Computed values

- C5GeSi4 (space group I-4, #82), -3% uniaxial deformation along [110], cell otherwise fixed: PBE orientationally averaged effective hole mass (harmonic average) 0.492 m_0
- trigonal Te (space group P3121), -2.4% biaxial strain in the (0001) plane: PBE+D3(BJ) calculated band gap E_g 0.0 eV; vs lab value: unstrained Te (P3121): band gap 0.33 eV (298 K)
- MoS4W (space group Pm, #6), (001) plane strained biaxially by +1%: LDA mean atomic volume 17 Å3/atom
- Hf4Zr6Cr3Ge (space group P63/mmc): PBE formation energy 0.0 eV per atom